We ran ωB97M-V//ωB97X-D3(BJ) on the gas-phase dissociative ionization e⁻ + ZrCl3(OSiMe3) → ZrCl2(OSiMe3) + Cl⁺ + 2 e⁻ (remark: not checked against measurements) and found that its reaction threshold energy from thermochemistry at 0 K is 18.00 eV.